With PBEsol on HSE06 geometries, we obtain for a silicon–niobium defect pair (Si_Hf–Nb_Hf) in monoclinic HfO₂ (charge 0, spin 1/2, about C1 symmetry, nucleus: Hf with 7 O at 2.09 to 2.25 Å, 3.44 Å from the atom with the most spin) (remark: hardly checked against measurements for such a metal; the isotropic part lacks core polarization) an isotropic ¹⁷⁷Hf hyperfine coupling a of 3.04 MHz and an axial ¹⁷⁷Hf hyperfine coupling b (A∥ = a + 2b) of -0.39 MHz.